Compound  Symmetry  Method  Result
Fr3MoF6  Fm-3m  r²SCAN+U  theoretical energy band gap 3.23 eV
HfIr2Pd  P4/mmm  DFT (r2SCAN)  worst-axis resistivity scaling figure of merit ρ0 × λ 12.1 ×10⁻¹⁶ Ω m²
PdIrSe4  P2/m  r²SCAN+rVV10  Pd 4d orbital occupancy per atom 8.8; palladium 4d band centre (filled states only, Fermi level at zero) -3.65 eV; Ir 5d orbital occupancy per atom 7.6; iridium 5d band centre (filled states only, Fermi level at zero) -2.86 eV; Se 4p orbital occupancy per atom 4.2; selenium 4p band centre (filled states only, Fermi level at zero) -3.54 eV
PbHSe  P21/c  r²SCAN+rVV10  barycentre of the filled part of the Se 4p band referenced to the valence band edge Ev -1.93 eV
Y2Mg5  Ibam  DFT (r2SCAN)  plasma frequency 3.20 eV; root-mean-square Fermi velocity 3.49 ×10⁵ m/s; product of electrical resistivity ρ and carrier mean free path λ 18.1 ×10⁻¹⁶ Ω m²; minimum plasma frequency 2.94 eV; plasma frequency along the direction where it is highest 3.34 eV; ρλ along the most favorable axis 16.7 ×10⁻¹⁶ Ω m²
Fr2KCu2Cl6  C2/m  r²SCAN+rVV10  K 3p orbital occupancy per atom 6.0; potassium 3p band centre (filled states only, Fermi level at zero) -12.67 eV; Cu 3d orbital occupancy per atom 9.5; copper 3d band centre (filled states only, Fermi level at zero) -1.85 eV; Cl 3p orbital occupancy per atom 5.7; chlorine 3p band centre (filled states only, Fermi level at zero) -2.85 eV
FeRhPt  Cmcm  DFT (r2SCAN)  density of electronic states at εF 0.62 per eV per atom
LaMg3As3  R-3  r²SCAN+rVV10  n-type DOS effective mass 2.8 m_0; electron effective density of states (Nc) at 300 K 1.2e+20 cm^-3; energy separation to the next conduction band 0.31 eV; effective mass of holes 0.46 m_0; density-of-states mass md* for holes 0.59 m_0; valence band effective density of states Nv at 300 K 1.1e+19 cm^-3